DFT results

| crystal | space group | system | functional | remark | ΔE_sub [eV] |
|---|---|---|---|---|---|
| K2As2SnS6 | P-3 | Mg substituting for As, 1 in 6 | PW91 | doubtful: it includes the strain energy of another functional's geometry | -0.51 |
| ordered SnAs0.75P0.25 | Pm-3m, No. 221 | point defect Al_Sn (next to 6 As), site fraction 1/16 | revPBE | doubtful: it includes the strain energy of another functional's geometry | -0.25 |
| A15 Mo3Al | Pm-3n | Mn substituting for Al, 1 in 8 | PBE | - | 1.38 |
| wurtzite InN | P63mc | Ge substituting for In, 1 in 18 | MACE-MPA-0 (machine-learned potential) | - | -0.13 |
| ordered In0.75Ga0.25N | P3m1, No. 156 | point defect Mg_Ga, site fraction 1/4 | PET-OMAD-S (machine-learned potential) | - | 0.03 |
| Mg2ZrO4 | Imma, No. 74 | point defect La_Zr, site fraction 1/4 | PBEsol | - | 4.11 |
| PtAu | P-6m2, No. 187 | point defect Li_Au, site fraction 1/18 | r2SCAN | - | -1.87 |
| δ-WN | - | point defect Mo_W, site fraction 1/18 | PET-OMat-S (machine-learned potential) | - | -0.46 |
| YInGa2N4 | I-4, No. 82 | point defect Ca_Y, site fraction 1/4 | PBEsol | - | 2.67 |
| Ga4Al4P5As3 | Cm | Sn substituting for P (site 2 of 5), 1 in 10 | LDA | doubtful: it includes the strain energy of another functional's geometry | 2.31 |
| SnSb2Te4 | - | point defect In_Sn in a sheet, site fraction 1/4 | RPBE | doubtful: it includes the strain energy of another functional's geometry | 0.25 |
| ordered Cd0.75Zn0.25S | P-43m, No. 215 | point defect Cu_Cd, site fraction 1/12 | PET-MAD-S 1.6 (machine-learned potential) | - | 1.50 |
| Ba5Si3 | P4/ncc, No. 130 | point defect As_Si (next to 1 Si), site fraction 1/12 | r2SCAN+SOC | doubtful: it includes the strain energy of another functional's geometry | -1.62 |
| 1T-PtSe2 | - | point defect Cr_Pt, site fraction 1/9 | rev-vdW-DF2 | - | -0.10 |
| HfTa2C3 | I4/mmm, No. 139 | point defect Mn_Hf, site fraction 1/5 | SevenNet-0 (machine-learned potential) | - | 3.12 |
| SnGeSiN4 | Imma, No. 74 | point defect Ga_Ge, site fraction 1/4 | PET-OMat-S (machine-learned potential) | - | 0.86 |
| ordered In0.5Al0.5P0.75As0.25 | Pmm2, No. 25 | point defect Zn_Al (next to 4 P), site fraction 1/8 | PET-MAD-S 1.6 (machine-learned potential) | - | 0.90 |
| scheelite-type PbWO4 | I41/a | Cl substituting for O, 1 in 16 | PBEsol | - | 3.04 |
| InGaO3 | R3c | P substituting for In, 1 in 8 | MACE-MPA-0 (machine-learned potential) | - | 2.02 |
| FeB-type TiB | - | point defect N_B, site fraction 1/16 | PBE | - | 0.31 |
| Ca3CTe | Pm-3m, No. 221 | point defect I_Te, site fraction 1/7 | optB88-vdW | doubtful: it includes the strain energy of another functional's geometry | 0.89 |
| SrPb3S2Se2 | R-3m, No. 166 | point defect Ba_Sr, site fraction 1/4 | PET-OMAD-S (machine-learned potential) | - | 0.21 |
| Ga5AlSb6 | P1, No. 1 | point defect In_Ga (site 5 of 5), site fraction 1/10 | PET-OMat-S (machine-learned potential) | - | 0.18 |
| GeSSe | C2, No. 5 | point defect Ga_Ge, site fraction 1/12 | PET-OMat-S (machine-learned potential) | - | -0.29 |
| Si | - | point defect B_Si, site fraction 1/54 | LDA | doubtful: it includes the strain energy of another functional's geometry | 0.81 |
| AlB2-type TiB2 | P6/mmm | V substituting for Ti, 1 in 8 | r2SCAN+D3(BJ)-ATM | - | 1.11 |
| SnPtS2Se2 | Pm, No. 6 | point defect As_Se (next to 2 Pt and 1 Sn), site fraction 1/8 | PET-MAD-S 1.6+D3(BJ) (machine-learned potential) | doubtful: it relaxed to a cell whose proportions differ from the given one's by over 8% | 0.77 |
| ordered Hf0.25Zr0.75N | Pmmm, No. 47 | point defect O_N (site 3 of 3), site fraction 1/16 | r2SCAN | doubtful: it includes the strain energy of another functional's geometry | -1.31 |
| NaH | Fm-3m | Sn substituting for Na, 1 in 16 | SCAN | doubtful: it includes the strain energy of another functional's geometry | 3.78 |
| NbSi2C3 | P3m1, No. 156 | point defect N_C (next to 1 Nb and 3 Si), site fraction 1/12 | RPBE | doubtful: it includes the strain energy of another functional's geometry | -1.40 |
| Si2CGe | P3m1, No. 156 | point defect B_C (site 2 of 2), site fraction 1/8 | LDA | doubtful: it includes the strain energy of another functional's geometry | -1.17 |
| β-InSe | P6_3/mmc, No. 194 | point defect Sn_In, site fraction 1/16 | LDA | doubtful: it includes the strain energy of another functional's geometry | 1.13 |